Simulation summary

fluorinated α-Al2O3(0001), with 10.2 F per nm², ligand transfer F* + TiCl4 → Cl* + TiFCl3, which hands Cl to a top Al atom (originally bonded to 2 O and 2 F), 1.37 nm² cell; r2SCAN+rVV10 (remark: not checked against measurements; the starting site has a lower form); relative energy of the most stable bound configuration found, referenced to the separated reactants -1.16 eV; ΔE from the most strongly bound state found to the isolated products 1.15 eV